Si(100)-(2×1), with one NH2 and one H on each dimer, and every NH2 on the same side of the row, band of the antisymmetric Si-C stretch of CH3 bonded to Si (mixed with the rock of CH3 bonded to Si; 2 modes per cell) at the reacting site after the step N-H* + SiMe3(NMe2) → N-SiMe3* + HNMe2, 1.2 nm² cell
functional: PBEsol
remark: the product may have lower forms
intensity-weighted band centre (harmonic): 672 cm-1

4H-SiC [P63mc], P on Si's site next to interstitial O, 4H polytype, charge +1, C1 symmetry, local vibrational mode: the 2nd highest of 3 found about its light atoms, mostly of atoms other than the defect's O and P, in a phonon gap
functional: r2SCAN
remark: its lab check passed, but had no case like this; the defect has a further local mode, which wasn't calculated
harmonic vibrational frequency: 712 cm-1

monoclinic HfO2, carbon replacing oxygen adjacent to carbon replacing oxygen (C_O–C_O), charge -1, at a 4-fold site of O and a 3-fold site of O, C1 symmetry, local vibrational mode: the only one, mainly a stretch of C-C
functional: r2SCAN
remark: its lab check passed, but had no case like this
harmonic vibrational frequency: 1074 cm-1
harmonic wavenumber for ¹²C → ¹³C isotopic substitution at both C sites of the defect: 1032 cm-1

α-cristobalite SiO2(101) with 4.9 single silanols per nm², band of the antisymmetric Mo-Cl stretch of Cl bonded to Mo (the lower in wavenumber of 2 such; one mode per cell) at the reacting site before the step O-MoCl4* + H2O + H2O → O-MoCl3(OH)* + HCl + H2O (earlier: MoCl5 binds at O-H and loses Cl as HCl), 1.6 nm² cell
functional: rev-vdW-DF2
remark: such values missed their lab check in r2SCAN+rVV10; less sure, as it couples to atoms that were held
harmonic frequency: 372 cm-1

β-Si3N4(0001) with 6.0 NH2 and 6.0 NH per nm², band of the N-H stretch of weakly hydrogen-bonded NH2 bonded to Hf and Si (the lower in wavenumber of 2 such; one mode per cell) at the reacting site after the step N-HfCl3* + NH3 → N-HfCl2(NH2)* + HCl (earlier: HfCl4 binds at N-H and loses Cl as HCl), 1.5 nm² cell
functional: rev-vdW-DF2
remark: such values missed their lab check in r2SCAN+rVV10; the product may have lower forms
harmonic frequency: 3247 cm-1

c-BAs, hydrogen interstitial defect adjacent to a hydrogen interstitial defect (H_i–H_i), charge 0, C3v symmetry, local vibrational mode: the 2nd highest of 6, mainly a stretch of As-H
functional: HSE06 at r2SCAN's lattice
remark: the cell may be too small
harmonic vibrational frequency (64-site supercell, single k-point): 2221 cm-1

Ge(110) with adsorbed H covering the rest of the surface, band of the Si-C stretch of CH3 bonded to Si (mixed with the wag of SiH2 bonded to C and Ge; one mode per cell) at the reacting site after the step SiH3CH3(g) → SiH2CH3* + H* (at two bonded surface atoms (bare Ge and bare Ge)), cell area 1.4 nm²
functional: PBEsol
remark: the product may have lower forms
harmonic frequency: 690 cm-1